First-principles data

[evGW0@r2SCAN] cubic TiAuIn (F4̄3m, cubic): theoretical E_gap = 0.5 eV